Computed values

Compound & Case & Theory & Remark & ΔE_seg, most stable site, referenced to the like site in bulk TiSi2 (negative for binding) [eV] \\
\hline
Si occupying Ti sites at the (101) twin plane in C54 TiSi2 & 1.24 solute atoms nm⁻², cell setting with a shortest and c longest & r2SCAN & not checked against measurements & -0.54 \\